Formula	Case	Functional	Largest lasting magnetic moment of any d shell in the paramagnetic regime [Bohr magnetons]	Largest instantaneous d-shell magnetic moment [Bohr magnetons]
Ti2GaC MAX phase	Mg incorporated on the Ti sublattice (Mg(Ti)), 1 out of 16	PBEsol+DMFT	0.082	1.552